DFT results

crystal, space group, functional, result
rubidium chromium sulfide (RbCr3S3), P6_3/m, r²SCAN, electron density of states mass 4.0 m_e; effective density of conduction states at 300 K 2e+20 per cm³; distance to the next conduction band of its spin 0.01 eV; hole mass 8.3 m_e; hole density of states mass 13 m_e; effective density of valence states at 300 K 1.1e+21 per cm³
Sm5O4(SeO3)2Cl3, C2/m, r²SCAN, electron density of states mass 3.5 m_e; effective density of conduction states at 300 K 1.6e+20 per cm³; distance to the next conduction band 0.23 eV; hole mass 2.1 m_e; hole density of states mass 7.8 m_e; effective density of valence states at 300 K 5.4e+20 per cm³
CsHgNiCl6, C2, r²SCAN+U+rVV10, electron density of states mass 9.4 m_e; effective density of conduction states at 300 K 7.2e+20 per cm³; distance to the next conduction band of its spin 2.98 eV; hole mass 14 m_e; hole density of states mass 14 m_e; effective density of valence states at 300 K 1.3e+21 per cm³
magnesium palladium oxide (Mg2PdO4), Cmmm, r²SCAN, electron density of states mass 2.3 m_e; effective density of conduction states at 300 K 9e+19 per cm³; distance to the next conduction band 0.90 eV; hole mass 2.0 m_e; hole density of states mass 2.0 m_e; effective density of valence states at 300 K 7.1e+19 per cm³
thulium sesquisulfide, P2_1/m, r²SCAN, electron density of states mass 0.85 m_e; effective density of conduction states at 300 K 2e+19 per cm³; distance to the next conduction band 0.61 eV; hole mass 0.77 m_e; hole density of states mass 1.3 m_e; effective density of valence states at 300 K 3.6e+19 per cm³
FrS2AtO8, C2/m, r²SCAN, electron density of states mass 2.0 m_e; effective density of conduction states at 300 K 6.9e+19 per cm³; distance to the next conduction band 0.63 eV; hole mass 8.5 m_e; hole density of states mass 12 m_e; effective density of valence states at 300 K 1e+21 per cm³
Ga4CdSb4S, R3m, r²SCAN+rVV10, electron density of states mass 0.059 m_e; effective density of conduction states at 300 K 3.6e+17 per cm³; distance to the next conduction band 0.36 eV; hole mass 0.40 m_e; hole density of states mass 0.93 m_e; effective density of valence states at 300 K 2.2e+19 per cm³
VMgTeO6, P-31c, r²SCAN, electron density of states mass 6.3 m_e; effective density of conduction states at 300 K 3.9e+20 per cm³; distance to the next conduction band of its spin 0.00 eV; distance to the conduction bottom of the other spin 0.41 eV; hole mass 6.3 m_e; hole density of states mass 8.8 m_e
Eu(CH3ON)2(HCO2)3, C2, r²SCAN, electron density of states mass 10 m_e; effective density of conduction states at 300 K 7.9e+20 per cm³; distance to the next conduction band of its spin 4.41 eV; distance to the conduction bottom of the other spin 3.87 eV; hole mass 10 m_e; hole density of states mass 8.0 m_e
LiNpTi2O8, C2/m, r²SCAN, electron density of states mass 30 m_e; effective density of conduction states at 300 K 4.1e+21 per cm³; distance to the next conduction band 0.46 eV; hole mass 1.7 m_e; hole density of states mass 1.8 m_e; effective density of valence states at 300 K 6.1e+19 per cm³
double perovskite UCoSr2O6, -, r²SCAN+U, electron density of states mass 39 m_e; effective density of conduction states at 300 K 6e+21 per cm³; distance to the next conduction band of its spin 0.04 eV; hole mass 1.7 m_e; hole density of states mass 1.8 m_e; effective density of valence states at 300 K 5.9e+19 per cm³
Al2AsS4, P4/nnc, r²SCAN, electron density of states mass 5.9 m_e; effective density of conduction states at 300 K 3.6e+20 per cm³; distance to the next conduction band 0.00 eV; hole mass 2.9 m_e; hole density of states mass 6.6 m_e; effective density of valence states at 300 K 4.3e+20 per cm³
C2H8N10, P21/c, r²SCAN+rVV10, electron density of states mass 5.5 m_e; effective density of conduction states at 300 K 3.2e+20 per cm³; distance to the next conduction band 0.00 eV; hole mass 6.8 m_e; hole density of states mass 7.2 m_e; effective density of valence states at 300 K 4.9e+20 per cm³
HgCuSBr, Pmma, r²SCAN+rVV10, electron density of states mass 0.32 m_e; effective density of conduction states at 300 K 4.5e+18 per cm³; distance to the next conduction band 0.62 eV; hole mass 1.1 m_e; hole density of states mass 3.2 m_e; effective density of valence states at 300 K 1.4e+20 per cm³
SrV3B4O12, P1, r²SCAN+U, electron density of states mass 10 m_e; effective density of conduction states at 300 K 8.4e+20 per cm³; distance to the next conduction band of its spin 0.63 eV; distance to the conduction bottom of the other spin 1.76 eV; hole mass 7.0 m_e; hole density of states mass 6.3 m_e
sodium yttrium neptunium sulfide (Na2Y2NpS6), C2/m, r²SCAN+rVV10, electron density of states mass 6.9 m_e; effective density of conduction states at 300 K 4.5e+20 per cm³; distance to the next conduction band of its spin 0.00 eV; hole mass 11 m_e; hole density of states mass 12 m_e; effective density of valence states at 300 K 1e+21 per cm³